DFT results

compound, symmetry, case, method, remark, result
SrAs, "Immm, no. 71", "As_i (q = 0) center, 32-atom simulation cell", TPSS, -, computed HOMO-LUMO gap 0.000 eV
Rb2PuO2Cl4, C2/m, -, HSE06, -, computed HOMO-LUMO gap 2.829 eV; largest local magnetic moment (spin contribution) 2.252 μB
Sc3In2Al2N7, "R3m, no. 160", "O_N center (site 7 of 7), 14.3% O doping", r²SCAN+SOC, -, computed HOMO-LUMO gap 0.000 eV
Li3SbNi2O6, C2/m, "neutral Li interstitial, 36-atom cell", HSE06, -, computed HOMO-LUMO gap 0.951 eV; total magnetic moment per cell 11 μB; largest local magnetic moment (spin contribution) 1.728 μB
SrAl2Se2Te2, "Cccm, no. 66", "V_Sr (q = 0) center, 28-atom simulation cell", B3PW91, -, computed HOMO-LUMO gap 0.000 eV
Fe3Al2Si3, "P-1, no. 2", "Co_Al center (15-fold site), 1 out of 8", WC, "doubtful: the moment doesn't fit the electron count, so bands are partly filled on this k-mesh", computed HOMO-LUMO gap 0.000 eV
lithium hexafluoroplumbate, "R3, no. 146", "Li_i (q = 0) center, 36-atom simulation cell", RS-DDH, -, computed HOMO-LUMO gap 3.719 eV; total magnetic moment per cell 1 μB; largest local magnetic moment (spin contribution) 0.258 μB
nickel tungstate, "P2/c, no. 13", "Pd_Ni center, 25% Pd doping", optB88-vdW, not the ground state, computed HOMO-LUMO gap 0.225 eV
Cd7S3SeTe3, Cm, -, N12, -, computed HOMO-LUMO gap 0.032 eV
WMo2Cr, "F-43m, no. 216", -, HSE06, "doubtful: a hybrid seldom loses a moment, so this one has probably kept a false state from its start", computed HOMO-LUMO gap 0.043 eV; largest local magnetic moment (spin contribution) 0.001 μB
ScZn2BiO6, "R3, no. 146", -, HSE06, -, computed HOMO-LUMO gap 3.134 eV
RuAgF6, "P-31c, no. 163", "O_F center, 8.33% O doping", HSE06, -, computed HOMO-LUMO gap 1.951 eV; total magnetic moment per cell 3 μB; largest local magnetic moment (spin contribution) 1.888 μB
Ta2S, -, sheet, HSE12s, -, computed HOMO-LUMO gap 0.000 eV
In7NP6, "Imm2, no. 44", "V_P (q = 0) center (site 2 of 3), 28-atom simulation cell", r2SCAN, -, computed HOMO-LUMO gap 0.000 eV
Ga7N4P3, "Cm, no. 8", "C_N center (site 2 of 4), 1 out of 12", PBEsol, -, computed HOMO-LUMO gap 0.000 eV
Cs2InCl5, "P4/mmm, no. 123", "Te_Cl center (6-fold site), 1 out of 20", DD-r²SCANH, -, computed HOMO-LUMO gap 3.683 eV; total magnetic moment per cell 1 μB; largest local magnetic moment (spin contribution) 0.589 μB
InGa5S6, "P3m1, no. 156", "Cd_In center, 1 out of 4", HSE06+D3(BJ), "doubtful: the k-mesh, or the interpolation on it, may be too coarse", computed HOMO-LUMO gap 0.044 eV
Sc2Pd, "Fd-3m, no. 227", "Mg_Sc center (14-fold site), 1 out of 16", LDA, -, computed HOMO-LUMO gap 0.000 eV
ordered HgS0.25Se0.75, "Pmm2, no. 25", -, LDA, -, computed HOMO-LUMO gap 0.000 eV
stishovite (silica), -, "Cr_Si center, 1 out of 16", r²SCAN+rVV10, -, computed HOMO-LUMO gap 0.602 eV
ordered PbSnS1.5Se0.5, "R-3m, no. 166", "Tl_Pb center, 1 out of 8", HSE06, -, computed HOMO-LUMO gap 0.000 eV
ordered Ge0.125Si0.875, "C2/m, no. 12", "V_Si (q = 0) center (site 4 of 7), 48-atom simulation cell", vdW-DF3-opt2, -, computed HOMO-LUMO gap 0.000 eV
Cd5Zn2S6Se, "R3m, no. 160", "Se_i (q = 0) center, 42-atom simulation cell", LDA, -, computed HOMO-LUMO gap 0.056 eV
Pb4SnS5, "C2/m, no. 12", "Cu_i (q = 0) center, 30-atom simulation cell", rev-vdW-DF2, -, computed HOMO-LUMO gap 0.000 eV
Mg6Cd15Sb2Te19, Cm, close pair, PBEsol, -, computed HOMO-LUMO gap 0.617 eV
trirutile Ta2VO6, -, "Lu_Ta center, 1 out of 8", PBE0, not the ground state, computed HOMO-LUMO gap 0.957 eV; total magnetic moment per cell 10 μB; largest local magnetic moment (spin contribution) 2.222 μB
alpha-TeVO4, P21/c, "In substituting for V, 1 in 8", r2SCAN, -, computed HOMO-LUMO gap 0.818 eV
In2Ga4AlAs7, "R3m, no. 160", -, PBEsol, -, computed HOMO-LUMO gap 0.000 eV
ZrSn3S4Se4, "C2/m, no. 12", -, LDA, -, computed HOMO-LUMO gap 0.000 eV
Mg2PdO4, "Cmmm, no. 65", "Ir_Pd center, 1 out of 4", OFR2, -, computed HOMO-LUMO gap 0.000 eV
ordered InSe0.75S0.25, -, "V_In (q = 0) center (site 3 of 8) in a sheet, 32-atom simulation cell", HSE06, -, computed HOMO-LUMO gap 0.000 eV
Zr2Sn3S10, "P-3m1, no. 164", "V_Sn (q = 0) center (site 1 of 2), 45-atom simulation cell", LDA, -, computed HOMO-LUMO gap 0.000 eV